Calculated properties

According to PET-OMAD-S (machine-learned potential), orthorhombic V$_{3}$PtB$_{4}$ [Pmmm, No. 47] has a bulk modulus of 257 GPa.
At the WC level, trigonal Nb$_{2}$Au$_{4}$Cd$_{3}$ [P$\bar{3}$m1, No. 164] shows a density of states within about 0.2 eV of the Fermi level of 0.611 states/eV per atom.
At the DFT-PBEsol level, rhombohedral MgCd$_{3}$TeSe$_{3}$ [R3m, No. 160] shows a formation energy of -0.7 eV per atom.
At the PET-OMat-S (machine-learned potential) level, cubic Cs$_{2}$RbCoO$_{6}$ [Fm$\bar{3}$m, No. 225] shows a shear modulus (Hill average) of 8.96 GPa, a Young's modulus (Hill average) of 23.80 GPa, an elastic constant C11 of 52.34 GPa, an elastic constant C12 of 8.62 GPa, an elastic constant C44 of 4.43 GPa and a Poisson's ratio (Hill average) of 0.329.